DFT results

At the B3PW91 level, RbKAg$_{2}$Te$_{2}$ (P$\bar{3}$m1) shows a calculated minimum vertical band gap of 1.657 eV.
According to HSE06, SnSeTe (I2$_{1}$2$_{1}$2$_{1}$) has a calculated minimum vertical band gap of 2.002 eV and a median optical transition energy E$_{med}$ of 4.964 eV.
According to LC-ωPBE, CsLiHgTe$_{2}$ (I$\bar{4}$m2) has a calculated minimum vertical band gap of 5.956 eV.
According to r2SCAN, BaCaCd4As4 (Cmmm) (remark: doubtful: the gap is so narrow that the bands may be crossed or inverted) has a calculated minimum vertical band gap of 0.126 eV.
At the MVS level, C$_{6}$N$_{4}$ (tetracyanoethylene) (P2$_{1}$/c) ((010)-plane biaxial strain: +1.6%, cell clamped out of plane) shows a calculated minimum vertical band gap of 2.450 eV.
According to LAK, BaScAgSe3 (P21/m) (-0.8% biaxial strain in the (001) plane) has a calculated minimum vertical band gap of 1.157 eV.
At the HSE06+D3(BJ) level, Hf$_{2}$TiS$_{5}$Se (P3m1) (lattice parameters set to Hf$_{2}$SnS$_{5}$Se values) shows a calculated minimum vertical band gap of 0.956 eV and a median optical transition energy E$_{med}$ of 4.333 eV.
According to PBE0, C26H34N4 (P-1) (at 3 GPa) has a calculated minimum vertical band gap of 2.829 eV.
According to r2SCAN+rVV10, C$_{12}$H$_{12}$CrO$_{6}$ (R3) (P = 0.5 GPa) has a calculated minimum vertical band gap of 3.578 eV.
According to rev-vdW-DF2, ScHSSe (Cmc2$_{1}$) has a calculated minimum vertical band gap of 1.336 eV.
At the TASK level, HfSe3 (P21/m) (-2% biaxial strain in the (001) plane) shows a calculated minimum vertical band gap of 0.836 eV.
At the HISS level, C10H6N4O4 (Fmmm) shows a calculated minimum vertical band gap of 3.434 eV and a harmonic average of the effective mass of holes over crystal directions of 1.760 m_0.